We ran DFT (PBEsol) on BiSbTe (P3m1) and found that its lattice constant a is 4.380 Å, its lattice constant c is 17.55 Å, its density is 7.831 g/cm³, its mean distance to the nearest neighbour is 3.034 Å and its shortest distance between two atoms is 2.989 Å. We ran DFT (PBEsol) on a Co_Au center in LiAuO₂ (C2/c) (25% Co) and found that its lattice constant a is 11.07 Å, its lattice constant b is 3.758 Å, its lattice constant c is 5.298 Å, its mean distance from the doped site to its 4 nearest neighbours is 1.812 Å and its change in volume per atom is -4.845 %. When HfZrTi2O8 (Pmm2) is calculated with DFT (PBEsol), the lattice constant a is 3.874 Å, the lattice constant b is 3.889 Å and the lattice constant c is 10.10 Å. When Cd₃Hg₃Se₂Te₄ (P1) is calculated with DFT (r2SCAN), the lattice constant a is 4.550 Å, the lattice constant b is 7.872 Å and the lattice constant c is 12.00 Å. We ran DFT (PBEsol) on Cu2ScAlO4 (P2/m) and found that its lattice constant a is 5.287 Å, its lattice constant b is 3.027 Å and its lattice constant c is 5.903 Å. We ran DFT (PBEsol) on a Ga_Zn center in zinc indium selenide (ZnIn₂Se₄) (I4̄) (under +0.75% of biaxial strain in the (001) plane, 1 in 5) and found that its lattice constant a is 5.718 Å, its lattice constant c is 11.50 Å, its mean distance from the doped site to its 4 nearest neighbours is 2.458 Å and its change in volume per atom is 0.809 %. When Sb substituting for Ge (next to 1 Mo, 5 Si and 4 W) in W2MoGe2Si4 (Cm) (1 in 6) is calculated with DFT (PBE), the lattice constant a is 12.73 Å, the lattice constant b is 3.287 Å, the lattice constant c is 8.075 Å, the mean distance from the doped site to its 10 nearest neighbours is 2.750 Å and the change in volume per atom is 2.112 %. When strontium digallide (SrGa₂) (P6/mmm) is calculated with DFT (r2SCAN), the lattice constant a is 4.308 Å and the lattice constant c is 4.790 Å. Experiment gives it a = 4.345 Å (AlB2 type).